Computed values

Q: What does HSE06 on r2SCAN+rVV10 geometries give for (Sr, Si)-codoped w-AlN with Sr on 4.17% and Si on 4.17% of cation sites (stress-free, one quasi-random Al44Sr2Si2N48 cell) (remark: this method missed its lab check)?
A: The theoretical band gap (counting any defect levels) is 4.68 eV.